Compound; Space group; Functional; Isochoric specific heat capacity (298 K) [J g⁻¹ K⁻¹]
AgAuF4; Fddd; r2SCAN; 0.342